Calculated properties

A freestanding (111) thin film (t = 1.1 nm) of rhodium (Fm-3m) (thickness of 5 atomic planes) was studied in DFT (r2SCAN) (remark: magnetic here, unlike the bulk, perhaps spuriously; functionals differ widely on its moments), where its density of states at the Fermi level equals 1.37 states/(eV atom).